DFT results

r2SCAN run on Nb₅B₂As (I4/mcm, No. 140) finished: ε2^inter(0.5 eV) = 68, ε2^inter(0.75 eV) = 50, ε2^inter(1 eV) = 40, ε2^inter(1.25 eV) = 30, ε2^inter(1.5 eV) = 27, ε2^inter(2 eV) = 22
r2SCAN run on LaCuGa₂Al₄ (P4/mmm, No. 123) finished: ε2^inter(3 eV) = 28, ε2^inter(5 eV) = 7.8